Simulation summary

rhombohedral Ta2ReN (R-3m)
functional: r²SCAN
density: 16.94 g/cm³
energy above competing phases: 323 meV/atom
cohesive energy: 7.67 eV/atom
states at Fermi level: 0.46 per eV per atom

Na6Hf6Ta15N28 (P-3)
functional: r²SCAN
density: 11.17 g/cm³
energy above competing phases: 159 meV/atom
cohesive energy: 6.66 eV/atom
states at Fermi level: 0.29 per eV per atom